DFT results

Task: estimate the B2GP-PLYP-D3(BJ)//ωB97X-D3(BJ) result for the gas-phase dissociation Zn(OH)(iPr-amd) → Zn(OH) + iPr-amd (iPr-amd: N,N'-diisopropylacetamidinato) (remark: not checked against measurements).
Answer: bond cleavage energy at 0 K 3.86 eV

Q: What does PBEsol (partly with r2SCAN force constants) + T-matrix and Boltzmann transport give for a Zr dopant on an Al site in wurtzite aluminium nitride [P63mc] (defect charge +1, conc. 1E20 cm-3, w/o free-carrier scattering, directional avg.) (remark: the same calculation in r2SCAN missed its lab check on dopants that give free carriers)?
A: The phonon thermal conductivity at room temperature with the defect's mass mismatch but unchanged force constants is 148 W m⁻¹ K⁻¹.

Task: estimate the PBEsol result for rutile TiO2 with 1 Al for Ti and 1 Ta for Ti in 8 formula units (lowest arrangement found, (101) film clamped to the lattice of SnO2, space group P1, the ideal rutile cell's axes, single domain at 0 K and fixed strain) (remark: the same calculation in r2SCAN+rVV10 missed its lab check; for one orientation of the dopants; the cell is polar, so this may be a frozen ferroelectric's response; r2SCAN+rVV10 missed a lab check of how strain shifts anatase's soft mode; undoped rutile TiO2 comes out much too soft).
Answer: through-thickness polarization induced by a 1 MV/cm field (polarity with the stronger response) 9.99 μC cm⁻² and energy-storage density W at 1 MV/cm normal to the film in the softer sense 5.05 J/cm³

Task: estimate the rev-vdW-DF2//r2SCAN+rVV10 result for the removal of one surface atom as AlO(g) on bare Al(111) following oxygen adsorption, 29.0 × 10¹⁴ cm⁻² O added (A = 0.83 nm² per surface cell) (remark: not checked against measurements; a rebuilt layer, which a real surface needn't reach; an upper bound).
Answer: minimum removal energy over the sites sampled, any ligands coming from the surface 7.27 eV

Task: estimate the r²SCAN result for an O atom (neighbours Zn at 1.90 Å (which has 4 O), Zn at 2.01 Å (4 O), In at 2.09 Å (5 O), In at 2.12 Å (6 O); 3.67 Å from the defect) at an O vacancy holding one H (charge +1; as H on metal; the missing O was bonded to 2 Ga and 2 Zn; nearest metals Zn at 1.7 Å, Ga at 1.7 Å, Ga at 2.3 Å, Zn at 2.6 Å and Zn at 3.6 Å) in a-InGaZnO4 (remark: such values missed their lab check; a learned potential made the glass).
Answer: ¹⁷O NMR quadrupolar coupling parameter C_Q 1.07 MHz and asymmetry ηQ of the quadrupole coupling tensor 0.80

Task: estimate the RPBE result for tantalum(III) nitride (TaN) [P-6m2] (WC structure, under uniaxial tensile stress along [0001]) (remark: not checked against measurements; in r2SCAN an instability sets in before the peak).
Answer: engineering tensile strain at peak stress 30 %

Q: What does rev-vdW-DF2 give for the band of the N-C stretch of CH3 bonded to N (mixed with the C-C stretch of CH3 bonded to C; 2 modes per cell) at the reacting site after the step Si-H* + Hf(NEtMe)4 → Si-Hf(NEtMe)3* + HNEtMe on Si(100)-(2×1), with one H on each dimer atom (1.2 nm² cell) (remark: the product may have lower forms)?
A: The intensity-weighted band center in the harmonic approximation is 960 cm-1.

Task: estimate the rev-vdW-DF2 result for the elementary step CCHCHC(C)O* + * → CHCHC* + CCO* on Rh(211) (remark: this method missed its lab check).
Answer: forward barrier Ea,fwd, referenced to the adsorbed reactant 1.10 eV

Q: What does transition-state theory on optB88-vdW//r2SCAN+rVV10 give for the reaction Si(nBu)(OH)3 → C4H11O3Si* + H* (by O-H scission; Si(nBu)(OH)3 = butyltrihydroxysilane) on bare Cu(111) (0.88 nm² cell, gas at 10 Pa) (remark: r2SCAN+rVV10 missed its lab check on sticking probabilities; assumes that the H is carried off; crowded by its periodic images)?
A: The log10 of the net rate per site in s⁻¹ at 150 °C, for this reaction in the absence of competing ones is -0.4, the log10 of the net rate per site in s⁻¹ at 250 °C, for this reaction in the absence of competing ones is -0.6, the log10 of the net rate per site in s⁻¹ at 350 °C, for this reaction in the absence of competing ones is -0.8 and the log10 of the net rate per site in s⁻¹ at 450 °C, for this reaction in the absence of competing ones is -0.9.

Q: What does HSE06 give for an interstitial O2 molecule in amorphous In-Zn oxide (In:Zn = 1:3) (at a site beside a void where it rests at charge 0 as a triplet O2 molecule, with O bonded to Zn at 2.36 Å, and O bonded to Zn at 2.31 Å) (remark: a learned potential made the glass; not checked against measurements, and a related check on crystals missed; one site in one model; includes a lasting rearrangement of the glass)?
A: The correlation energy U is 0.44 eV.

Q: What does r2SCAN+rVV10 give for wurtzite Zn0.67Mg0.33O with Al on 4.17% of the cation sites and compensating vacancies on 2.08% of the cation sites (stress-free, one quasi-random Zn29Mg16Al2O48 cell)?
A: The average Born effective charge of Zn perpendicular to the c axis is 2.00 e, the mean c-axis Born effective charge of Zn is 2.05 e, the average Born effective charge of Mg perpendicular to the c axis is 1.89 e, the mean c-axis Born effective charge of Mg is 1.96 e, the average Born effective charge of Al perpendicular to the c axis is 2.63 e and the mean c-axis Born effective charge of Al is 2.64 e.

Q: What does RPBE + transition-state theory with r2SCAN vibrations give for the bcc Mo(110) surface vacancy (unreconstructed) (remark: the same calculation in r2SCAN missed its lab check on pure metals' adatoms)?
A: The log₁₀(D⊥ / cm² s⁻¹) of the defect at 300 °C, perpendicular to [001] is -11.9, the log10 of the surface diffusivity δD_s perpendicular to [001] in cm³/s at 100 °C is -43.4, the log10 of the surface diffusivity δD_s perpendicular to [001] in cm³/s at 300 °C is -31.1 and the log10 of the surface diffusivity δD_s perpendicular to [001] in cm³/s at 400 °C is -27.7.

Task: estimate the ωB97M-V//ωB97X-D3(BJ) result for the reactant complex of the gas-phase abstraction Pt(CH3)3Cp + OH → Pt(CH2)(CH3)2Cp + H2O (doublet state) (remark: not checked against measurements).
Answer: ΔH_298 with respect to the isolated reactants -15.0 kJ mol⁻¹

Task: estimate the RPBE-D3//r2SCAN+rVV10 result for NF3 adsorbed on bare monoclinic HfO2(-111) (coverage 0.76 per nm², intact) (remark: not checked against measurements; at best metastable, as a reacted form is lower in r2SCAN+rVV10).
Answer: E_slab+ads − E_slab − E_ads,free -0.20 eV

Task: estimate the PBEsol on HSE06 geometries result for a missing Hf atom in hafnium(IV) silicate (HfSiO4) [I41/amd] (charge -1, spin 1/2, about C1 symmetry, nucleus: Hf with 8 O at 1.97 to 2.36 Å, 2.36 Å from the atom with the most spin) (remark: this charge is never the stable one).
Answer: net unpaired spin inside the atomic Voronoi polyhedron -0.007 electrons

Task: estimate the ωB97M-V//ωB97X-D3(BJ) result for the gas-phase reaction MoOCl4 + SiH3OH → Mo(OSiH3)(OH)Cl4 (second reactant: a molecular model of a lone silanol, in its smallest model; surface modeled: silica) (remark: not checked against measurements).
Answer: enthalpy change from reactants to products at 298 K 37.0 kJ mol⁻¹, ΔrG(100 °C, 1 bar) 98.2 kJ mol⁻¹, ΔrG(200 °C, 1 bar) 115.1 kJ mol⁻¹, ΔrG(300 °C, 1 bar) 131.8 kJ mol⁻¹ and ΔrG(400 °C, 1 bar) 148.4 kJ mol⁻¹

Task: estimate the HSE06 result for a single oxygen vacancy flanked by 2 N that substitute for 2 O, near the interface of amorphous Al2O3 on amorphous InGaZnO4 (0.7 Å deep in a-InGaZnO4, measured from interface 2) (remark: one site in one model).
Answer: net spin magnetic moment in charge state +2 0.00 Bohr magnetons

Q: What does ωB97M-V/SMD//B3LYP-D4 give for the aqueous cleavage of the Si-O bond of Si(CH3)2-O in the ring Si(CH3)2O(SiH2O)2 (a cluster model of a low-k organosilicate) by water (helped by H3PO4) (adduct-free direct pathway, 1 M etchant, 3 added explicit waters) (remark: this method missed its lab check)?
A: The ΔE_elec of the reactant complex vs. separated reactants is -37.9 kJ mol⁻¹, the electronic energy of the transition state relative to the separated reactants (Si-O forms, Si-O breaks and 2 H transfers) is 33.4 kJ/mol and the electronic energy of the post-reaction complex with respect to the separated reactants is -41.0 kJ mol⁻¹.

Q: What does HSE06 give for Al0.83Sc0.17N (wurtzite), Gd content 2.08% of cation sites (stress-free, Al39Sc8GdN48 SQS supercell, one configuration) (remark: the same calculation in r2SCAN+rVV10 missed its lab check)?
A: The εxx^∞ (x ⊥ c) is 4.52 and the extraordinary component of the high-frequency dielectric tensor, E ∥ c is 4.69.

Q: What does HSE06 + Boltzmann transport with a constant relaxation time give for W [Im-3m] (r2SCAN structure) (remark: the same calculation in r2SCAN missed its lab check on Hall coefficients for a constant mean free path; the mean Hall coefficient's sign depends on the scattering that is assumed)?
A: The ordinary Hall effect (OHE) coefficient at 295 K (weak field, negative for electrons) is -0.262 ×10⁻¹⁰ m³/C.

Q: What does PBE0-D3(BJ)/SMD//B3LYP-D4 give for the aqueous-phase scission of the Si-O linkage by HF with H3O⁺ in the Si(CH3)2(OH)-OSi(OH)3 cluster representing a low-κ organosilicate dielectric (1 M pre-complexed etchant, +3 explicit H2O, associative route, alternative to the lowest route found) (remark: this method missed its lab check)?
A: The Gibbs energy of activation at 25 °C taken as the largest increase from the reactants or any preceding minimum is 88.9 kJ mol⁻¹.

Task: estimate the harmonic transition-state theory on optB88-vdW//rev-vdW-DF2 result for the reaction W(C6H6)2* → W(cyclo[CCHCHCHCHCH])(C6H6)* + H* on Si-terminated tetragonal WSi2(112) (remark: the same calculation in rev-vdW-DF2 missed its lab check on barriers; the barrier may be too low, as DFT didn't follow the whole path; the barrier may be far too high, as the path may not begin at the reactant's lowest pose; no saddle, as the path falls straight to the products).
Answer: lg(k_fwd/s⁻¹) at 200 °C 9.0, lg(k_fwd/s⁻¹) at 300 °C 9.6, lg(k_fwd/s⁻¹) at 400 °C 10.1, log10 of the backward rate constant in site⁻¹ s⁻¹ at 300 °C and unit coverages -11.4 and log10 of the reactive uptake coefficient per gas-surface collision at T = 300 °C 0.0

Q: What does harmonic transition-state theory on r2SCAN+rVV10//rev-vdW-DF2 give for the fragmentation of cyclo[CH(SiCl)CHCHCHCH] into Cp and SiCl (all species adsorbed) on the (210) plane of TiSi (Si termination, axes ordered b < c < a) (remark: the same calculation in rev-vdW-DF2 missed its lab check on barriers; the saddle has no imaginary mode on a rigid slab)?
A: The lg(k_fwd/s⁻¹) at 200 °C is 6.7, the lg(k_fwd/s⁻¹) at 300 °C is 7.6, the lg(k_fwd/s⁻¹) at 400 °C is 8.2 and the log10 of the backward rate constant in site⁻¹ s⁻¹ at 300 °C and unit coverages is 7.2.

Q: What does harmonic transition-state theory on RPBE//rev-vdW-DF2 give for cyclo[C(CC)CHCHC(CH2)CHCH]* → cyclo[C(CC)CHCHC(CH)CHCH]* + H* on Ru(0001)?
A: The lg(k_fwd/s⁻¹) at 200 °C is 6.8, the lg(k_fwd/s⁻¹) at 300 °C is 7.8, the lg(k_fwd/s⁻¹) at 400 °C is 8.6 and the log10 of the backward rate constant in site⁻¹ s⁻¹ at 300 °C and unit coverages is 7.7.

Task: estimate the r²SCAN result for Ru interstitial in a-HfAl2O5 (EF = Eg/2 above the VBM) (remark: not checked against measurements; a learned potential made the glass).
Answer: stable charge state q 2 e

Q: What does r2SCAN ΔSCF give for an O atom (of a hydroxyl; neighbours Ga at 1.95 Å (which has 4 O), Zn at 2.01 Å (4 O), In at 2.35 Å (5 O); H at 0.981 Å; 0.98 Å from the defect) at interstitial H (charge +1; as a hydroxyl; nearest metals Ga at 2.5 Å, Zn at 2.6 Å, Zn at 2.6 Å, Ga at 2.7 Å and In at 2.7 Å) in amorphous oxide with a metal composition of In:Ga:Zn = 1:1:2 (remark: a learned potential made the glass; without the cell's charged background, about 0.2 eV higher per unit of positive charge)?
A: The O 1s core-level binding energy shift relative to the O average in the defect-free film is 1.80 eV.

Q: What does PBEsol on HSE06 geometries give for the model's 8 N atoms bonded to two Si and one H in the amorphous Si3N4 in a stack of SiO2/Si3N4 stack (remark: atoms' shifts narrowly missed their lab check; one small model of the interface)?
A: The mean N 1s chemical shift (initial state) from the average binding energy in the bulk-like region of the amorphous Si3N4 is -0.14 eV, the lowest initial-state contribution to the nitrogen 1s chemical shift from the mean peak position inside the amorphous Si3N4 is -0.51 eV and the highest initial-state N 1s CLS from the average line in the interior of the amorphous Si3N4 is 0.20 eV.

Q: What does ωB97X-D3(BJ) give for gaseous AuCl(PF3)⁻ (doublet, anion of: chloro(trifluorophosphine)gold)?
A: The Hirshfeld charge on Au is 0.05 e, the Hirshfeld charge on Cl is -0.49 e, the net Hirshfeld charge of the PF3 fragment is -0.56 e, the Hirshfeld spin population on the Au atom is 0.09, the Hirshfeld spin population on the Cl atom is 0.02 and the Hirshfeld spin population on the trifluorophosphine ligand is 0.89.

Q: What does r²SCAN give for Mo interstitial in a-SiO2 (charge: +1, configurational average over supercells) (remark: a learned potential made the glass)?
A: The Mo Bader charge, initial configuration of migration is 1.14 e, the M_tot (initial state of migration) is 4 Bohr magnetons, the shortest interatomic distance to Mo in the initial state of migration is 2.07 Å and the deformation energy of the glass, initial site of the hop is 3.29 eV.

Task: estimate the r2SCAN+rVV10//rev-vdW-DF2 result for CH3CHCH adsorbed on HfN(100) exposing both Hf and N atoms (remark: the same calculation in rev-vdW-DF2 missed its lab check; the program warned about an electronic state).
Answer: formation energy w.r.t. CH4(g) + H2(g) 2.50 eV

Q: What does r²SCAN give for a free-standing 4 nm thick (110) film of RhAl [Pm-3m] (19 atomic layers) (remark: this method missed its lab check on elements' work functions)?
A: The work function Φ is 4.94 eV.

Q: What does HSE06 on r2SCAN geometries give for an O atom (bonded to 3 Ga; 2.44 Å from the defect) at an O vacancy holding one H (charge +1; as H on metal; the missing O was bonded to 2 In and 2 Ga; nearest metals Ga at 1.8 Å, Ga at 2.2 Å, In at 2.3 Å, In at 2.7 Å and Ga at 3.5 Å) in In-Ga-O in the amorphous phase (In:Ga at. ratio 1:2) (remark: such values missed their lab check; a learned potential made the glass; includes a lasting rearrangement of the glass)?
A: The ¹⁷O NMR quadrupolar coupling parameter C_Q is 3.40 MHz.